Computed values

We ran MACE-MPA-0 (machine-learned potential) on rhombohedral CPSc2 (R-3m, no. 166) and found that its G_Hill is 67.47 GPa, its polycrystalline Young's modulus (Hill) is 172.6 GPa, its c11 is 185.9 GPa, its c12 is 75.42 GPa, its c13 is 109.7 GPa and its c33 is 233.7 GPa.

We ran DFT (r2SCAN) on tetragonal IrNi (P4/mmm, no. 123) and found that its density of states within about 0.2 eV of the Fermi energy is 1.081 states/eV per atom, its mean Fermi speed is 4.016 10⁵ m/s, its Drude plasma energy ħω_p averaged over directions is 7.378 eV, its ωp (basal plane) is 7.547 eV, its c-axis Drude plasma frequency is 7.026 eV and its mean ρ0 × λ over crystal directions is 4.971 10⁻¹⁶ Ω m².